Calculations on LaScO3 (lanthanum scandate) [R-3c] (in the LaLuO3 lattice) with PW91 (remark: doubtful) yield an electron band mass of 1.28 m_e.
With PBE+D3(BJ), we obtain for CdZnH2F2 [Cmmm] an electron band mass of 0.34 m_e.
Calculations on NaInO2 [R-3m] with DFT-PBE yield an electron band mass of 0.28 m_e.
With r²SCAN+rVV10, we obtain for CdZnSe2 [P-3m1] (remark: doubtful: the result may have an error that comes from the set-up or the analysis) an electron band mass of 0.18 m_e.
With DFT (LDA), we obtain for LiBS2 (lithium metathioborate) [P3m1] (+2% axial strain in the [0001] direction) an electron band mass of 0.39 m_e.
Calculations on Al3As2Sb [P3m1] with r²SCAN+D3(BJ) yield an electron band mass of 0.21 m_e.
Calculations on ordered In0.5Ga0.5Se [P-3m1] with DFT (LDA) yield an electron band mass of 0.07 m_e.
With DFT-PBE, we obtain for a two-dimensional crystal of BiSbTe3 (biaxial strain ε∥ = +0.5%) an electron band mass of 0.10 m_e.
With DFT-PBEsol, we obtain for Cd2MgTe3 [I-4m2] an electron band mass of 0.10 m_e.
With DFT-r2SCAN, we obtain for rhombohedral LaAlO3 [R-3c] an electron band mass of 0.73 m_e.
With WC, we obtain for Sr2ZrSnO6 [I4/m] an electron band mass of 0.49 m_e.
Calculations on Cs2CdZnO3 [Pc] with DFT-PBEsol yield an electron band mass of 0.20 m_e.
Calculations on cubic Cs3Sb [Fm-3m] (-1% uniaxial strain along [110]) with DFT-r2SCAN yield an electron band mass of 0.20 m_e.
Calculations on Ga2AlSbAs2 [Imm2] with DFT-PBEsol yield an electron band mass of 0.04 m_e.
With PBE+D3(BJ), we obtain for ordered Hf0.8Zr0.2Se2 [P-3m1] (+1.2% equibiaxial strain in (0001)) (remark: doubtful: the gap is so narrow that the bands may be inverted) an electron band mass of 0.49 m_e.
With DFT-PBE, we obtain for Y3TlZnP4 [P-43m] an electron band mass of 0.67 m_e.
Calculations on ZnTiO3 (zinc metatitanate) [C2/m] with DFT (LDA) yield an electron band mass of 1.44 m_e.
With DFT-r2SCAN, we obtain for ordered Hg0.125Mg0.875Te [Pm] an electron band mass of 0.20 m_e.
With DFT (LDA), we obtain for MgZnSi2O6 [R3] an electron band mass of 0.41 m_e.
Calculations on TiO2(B) [C2/m] with DFT-PBE yield an electron band mass of 1.95 m_e. In the lab, TiO2 (anatase, I41/amd) shows an electron mass of 1 m_e (smallest effective mass, slightly oxygen-deficient).
With DFT-PBE, we obtain for CdSnO3 (cadmium metastannate) [R32] an electron band mass of 0.16 m_e.
Calculations on ordered Ba0.5Sr0.5O [R-3m] (-3% equibiaxial strain in (0001)) with PBEsol+D3(BJ) yield an electron band mass of 0.49 m_e.
Calculations on ordered In0.5Ga0.5S [R3m] with PBEsol+D3(BJ) yield an electron band mass of 0.15 m_e.
Calculations on TiGeO4 [F-43m] with MS2 (remark: doubtful) yield an electron band mass of 2.03 m_e.